Simulation summary

compound & symmetry & system & experiment & theory & remark & result \\
\hline
high cristobalite (silica) & - & (111) in-plane biaxial strain of -0.5% & - & Tersoff (force field) & - & E(ε) − E(0) 0.501 meV per atom; direction-averaged in-plane stress σ$_{ip}$ (positive for tension) -0.878 GPa \\
Cs2AgSbCl6 double perovskite & Fm-3m & - & - & PBE & - & theoretical band-gap energy 1.37 eV \\
cubic calcium hafnate & - & - & - & rVV10 & doubtful & direction-averaged hole mass m$_h$ (harmonic mean) 1.287 m_e \\
Hf2Zr5N7 & R-3m & -2.25% biaxial strain in the (0001) plane & - & PBEsol & - & mean density of states in a window of roughly ±0.4 eV centred on E$_F$ 0.319 states/eV per atom \\
CsVF5 & Pmc21 & - & - & PBE+U & - & net magnetic moment μ 0.00 Bohr magnetons per atom \\
Mn$_2$AuAl & Pmmm, #47 & +1.5% (001) biaxial strain, out-of-plane dimension fixed & - & PBEsol & - & theoretical band-gap energy 0.00 eV \\
potassium manganese fluoride & P4/mmm, #123 & - & KMnF3 (perovskite, Pm-3m): density = 3.38 g/cm³ (X-ray density) & r2SCAN & - & mass per unit volume 3.427 g/cc; average nearest-neighbor distance 2.264 Å; average distance from the Mn site to its 6 nearest neighbors 2.091 Å \\
CdZn2Te3 & P3m1 & at 2 GPa & - & PBE & - & lattice constant a 4.397 Å; unit-cell edge length c 10.87 Å; mass per unit volume 5.713 g/cc; average nearest-neighbor distance 2.668 Å; average distance from the Cd site to its 4 nearest neighbors 2.785 Å \\
PtPdSi & Amm2, #38 & +1.6% (001) biaxial strain, out-of-plane dimension fixed & - & LDA & - & mean density of states in a window of roughly ±0.2 eV centred on E$_F$ 0.226 states/eV per atom \\
manganese(II) oxide & R$\bar{3}$m, #166 & (0001) in-plane biaxial strain of -0.5% & - & PBEsol & - & lattice strain perpendicular to the (0001) planes 0.590 % \\
NiTi$_2$S$_2$Se$_2$ & Cm, #8 & - & - & PBEsol & - & shortest S–X distance (X in the first shell) 2.276 Å; maximum distance from S to its first-shell neighbors 2.482 Å \\
Ag12Sn3Sb & Pmm2 & - & - & r2SCAN & doubtful & mean density of states in a window of roughly ±0.4 eV centred on E$_F$ 0.242 states/eV per atom \\